At the transition-state theory on rev-vdW-DF2//r2SCAN+rVV10 level, the reaction Mo(PhEt)* + H2 → MoH(PhEt·H)* on amorphous WO3 with 4.1 OH per nm² (a model of tungsten's native oxide), carrying the product of Mo(PhEt)2 → Mo(PhEt)* + PhEt (1.46 nm² cell, gas at 10 Pa) (remark: not checked against measurements; a higher saddle may lie on the way; a lower path may exist; one patch of a glass that a learned potential made; the precursor's own reaction is doubtful; with estimated vibrations) shows a log10 of the forward rate constant from the adsorbed state (s⁻¹) at 250 °C of 8.0.
At the transition-state theory on rev-vdW-DF2//r2SCAN+rVV10 level, the reaction MoCl5 → MoCl4* + Cl* at a full inhibitor layer of acetic acid (bound by AcOH + OH* → C2H3O2* + H2O; 4.1 per nm²), less one molecule per cell, on amorphous MoO3 with 4.1 OH per nm² (a model of molybdenum's native oxide) (1.46 nm² cell, gas at 10 Pa) (remark: not checked against measurements; from a constrained structure, not a true saddle; may be too low, as electrons probably enter the slab's coarsely sampled conduction band; one patch of a glass that a learned potential made; the reference layer relaxed to a lower form; with estimated vibrations) shows a log10 of the forward rate constant from the adsorbed state (s⁻¹) at 400 °C of 10.2.
According to transition-state theory on rev-vdW-DF2//r2SCAN+rVV10, the reaction Hf(NMe2)4 → Hf(NMe2)3* + NMe2* (Hf(NMe2)4 = tetrakis(dimethylamido)hafnium) on (0001)-oriented hexagonal La2O3 with a hydroxyl-terminated surface carrying 10.0 OH sites per nm² (1.20 nm² periodic slab, gas held at 10 Pa) (remark: this method missed its lab check on sticking probabilities; a lower path may exist; includes a rearrangement of the surface; the slab has a lower form; the surface has many forms, and lower ones may exist; with estimated vibrations) has a log10 of the forward rate constant from the adsorbed state (s⁻¹) at 250 °C of 2.7.
According to transition-state theory on HSE06-D3(BJ)//r2SCAN+rVV10, the reaction Hf(NMe2)4 → Hf(NMe2)3* + NMe2* (Hf(NMe2)4 = tetrakis(dimethylamido)hafnium) at a full inhibitor layer of (dimethylamino)trimethylsilane (bound by SiMe3(NMe2) + H* → SiC3H9* + C2H7N; 2.8 per nm²), less one molecule per cell, on hydroxylated w-ZnO(0001) with 5.6 bridging OH nm⁻² (1.44 nm² periodic slab, gas held at 10 Pa) (remark: not checked against measurements; a lower path may exist; a surface atom is drawn up, over an unknown barrier; from a constrained structure, not a true saddle; the polar slab has an unscreened field; the top may be a constrained point on the way into the layer; with estimated vibrations) has a log10 of the forward rate constant from the adsorbed state (s⁻¹) at 250 °C of -2.8.
According to transition-state theory on rev-vdW-DF2//r2SCAN+rVV10, the reaction [C8H17S]* + MoCl5 → Cl* + [C8H17S]MoCl4* at a full inhibitor layer of 1-octanethiol (bound by OctSH → C8H17S* + ½ H2; 6.1 per nm²), less one molecule per cell, on clean (110) facet of W (1.48 nm² periodic slab, gas held at 10 Pa) (remark: not checked against measurements; from a constrained structure, not a true saddle; the adsorbed precursor is ionized, so this holds only at about one per cell; the top may be a constrained point on the way into the layer; with estimated vibrations) has a log10 of the forward rate constant from the adsorbed state (s⁻¹) at 400 °C of 5.0.
At the transition-state theory on optB88-vdW//r2SCAN+rVV10 level, the reaction HfCl4 → HfCl3* + Cl* at a full inhibitor layer of CF3C2H4SH (bound by CF3C2H4SH → C3H4SF3* + ½ H2; 6.1 per nm²), less one molecule per cell, on clean (111) facet of Cu (1.48 nm² periodic slab, gas held at 10 Pa) (remark: not checked against measurements; the inhibitors move aside, over an unknown barrier; the reference layer relaxed to a lower form; the top may be a constrained point on the way into the layer; with estimated vibrations) shows a log10 of the forward rate constant from the adsorbed state (s⁻¹) at 250 °C of -5.4.
At the transition-state theory on optB88-vdW//r2SCAN+rVV10 level, the reaction O-[C3H9Si]* + Ru(EtCp)2 → O-Ru(EtCp)* + [C3H9Si]EtCp (Ru(EtCp)2 = bis(ethylcyclopentadienyl)ruthenium) at a full inhibitor layer of (dimethylamino)trimethylsilane (bound by SiMe3(NMe2) + H* → SiC3H9* + C2H7N; 2.5 per nm²), less one molecule per cell, on amorphous Si2N2O functionalized with NH2 at 1.7/nm², OH at 3.4/nm² and NH at 3.4/nm² (1.18 nm² periodic slab, gas held at 10 Pa) (remark: not checked against measurements; a higher saddle may lie on the way; from a constrained structure, not a true saddle; its edge-sharing tetrahedra may be unusually reactive; one patch of a glass that a learned potential made; the slab has a lower form; with estimated vibrations) shows a log10 of the forward rate constant from the adsorbed state (s⁻¹) at 250 °C of -24.0.
At the transition-state theory on optB88-vdW//r2SCAN+rVV10 level, the reaction Ru(tmm)(CO)3 → Ru(tmm)(CO)3* (between the inhibitors; Ru(tmm)(CO)3 = tricarbonyl(trimethylenemethane)ruthenium) at a full inhibitor layer of FC6H4NH2 (bound by FC6H4NH2 → C6H5NF* + ½ H2; 2.5 per nm²), less one molecule per cell, on clean (0001) facet of Ru (1.57 nm² periodic slab, gas held at 10 Pa) (remark: not checked against measurements; from a constrained structure, not a true saddle; the top may be a constrained point on the way into the layer; with estimated vibrations) shows a log10 of the forward rate constant from the adsorbed state (s⁻¹) at 250 °C of 9.3.
At the transition-state theory on ωB97M-V//r2SCAN+rVV10 level, the reaction O-H* + Hf(NMe2)4 → O-Hf(NMe2)3* + HNMe2 (Hf(NMe2)4 = tetrakis(dimethylamido)hafnium) at a full inhibitor layer of benzotriazole (bound by benzotriazole + OH* → C6H4N3* + H2O; 4.2 per nm²), less one molecule per cell, on non-crystalline HfO2 with 6.7 surface OH groups per square nanometer (1.19 nm² periodic slab, gas held at 10 Pa) (remark: not checked against measurements; a lower path may exist; a surface atom is drawn up, over an unknown barrier; an unconfirmed saddle; one patch of a glass that a learned potential made; with estimated vibrations) shows a log10 of the forward rate constant from the adsorbed state (s⁻¹) at 250 °C of -12.8.
According to transition-state theory on optB88-vdW//r2SCAN+rVV10, the reaction O-H* + Ru(EtCp)(dmpd) → O-Ru(dmpd)* + EtCpH (Ru(EtCp)(dmpd) = (2,4-dimethylpentadienyl)(ethylcyclopentadienyl)ruthenium) on OH/NH-covered β-Si3N4(0001), with 6.0 OH nm⁻² and 6.0 NH nm⁻² (1.50 nm² periodic slab, gas held at 10 Pa) (remark: r2SCAN+rVV10 missed its lab check on sticking probabilities; the slab has a lower form) has a log10 of the forward rate constant from the adsorbed state (s⁻¹) at 250 °C of -1.6.
At the transition-state theory on optB88-vdW//r2SCAN+rVV10 level, the reaction O-H* + HfCl4 → O-HfCl3* + HCl at a full inhibitor layer of (dimethylamino)trimethylsilane (bound by SiMe3(NMe2) + H* → SiC3H9* + C2H7N; 2.5 per nm²) on disordered RuO2 layer on Ru(0001), with 3.8 OH per nm² (a model of ruthenium's native oxide) (1.57 nm² cell, gas at 10 Pa) (remark: not checked against measurements; from a constrained structure, not a true saddle; its electronic state is in doubt; one patch of a glass that a learned potential made; other bonds change too; the inhibitors move aside, over an unknown barrier; the top may be a constrained point on the way into the layer; with estimated vibrations) shows a log10 of the forward rate constant from the adsorbed state (s⁻¹) at 250 °C of 1.1.
At the transition-state theory on optB88-vdW//r2SCAN+rVV10 level, the reaction HfCl4 → HfCl3* + Cl* on SiO2 (amorphous, dried, strained exposed Si, 1.4 free OH/nm²) (1.45 nm² periodic slab, gas held at 10 Pa) (remark: r2SCAN+rVV10 missed its lab check on sticking probabilities; one patch of a glass that a learned potential made; other bonds change too; the slab has a lower form; with estimated vibrations) shows a log10 of the forward rate constant from the adsorbed state (s⁻¹) at 250 °C of 2.6.
According to transition-state theory on optB88-vdW//r2SCAN+rVV10, the reaction [C6H3N3]H* + RuO4 → [C6H3N3]ORuO2(OH)* at a full inhibitor layer of benzotriazole (bound by benzotriazole → C6H4N3* + ½ H2; 5.0 per nm²), less one molecule per cell, on bare TiN(100) (1.78 nm² cell, gas at 10 Pa) (remark: not checked against measurements; the adsorbed precursor is ionized, so this holds only at about one per cell; with estimated vibrations) has a log10 of the forward rate constant from the adsorbed state (s⁻¹) at 250 °C of 2.0.
According to transition-state theory on rev-vdW-DF2//r2SCAN+rVV10, the reaction [C5H14NSi]* + CoCp(CO)2 → C5H5* + [C5H14NSi]Co(CO)2* (CoCp(CO)2 = dicarbonyl(cyclopentadienyl)cobalt) at a full inhibitor layer of (dimethylamino)trimethylsilane (bound by SiMe3(NMe2) → SiC5H14N* + ½ H2; 2.0 per nm²) on bare Co(0001) (1.47 nm² cell, gas at 10 Pa) (remark: not checked against measurements; from a constrained structure, not a true saddle; with estimated vibrations) has a log10 of the forward rate constant from the adsorbed state (s⁻¹) at 250 °C of -16.5.
At the transition-state theory on optB88-vdW//r2SCAN+rVV10 level, the reaction MoO2Br* + H2 → MoHOBr(OH)* on non-crystalline Al2O3 with 7.2 OH nm⁻², on which O-H* + MoO2Br2 → O-MoO2Br* + HBr has taken place (1.11 nm² periodic slab, gas held at 10 Pa) (remark: not checked against measurements; one patch of a glass that a learned potential made; the slab has a lower form; with estimated vibrations) shows a log10 of the forward rate constant from the adsorbed state (s⁻¹) at 250 °C of -6.0.
At the transition-state theory on r2SCAN+rVV10 level, the reaction Ru(tmm)(CO)3 → Ru(tmm)(CO)2* + CO* (Ru(tmm)(CO)3 = tricarbonyl(trimethylenemethane)ruthenium) at a full inhibitor layer of acetic acid (bound by AcOH → C2H3O2* + ½ H2; 7.2 per nm²) on bare Pt(111) (1.67 nm² cell, gas at 10 Pa) (remark: not checked against measurements; from a constrained structure, not a true saddle; the inhibitors move aside, over an unknown barrier; with estimated vibrations) shows a log10 of the forward rate constant from the adsorbed state (s⁻¹) at 250 °C of -23.9.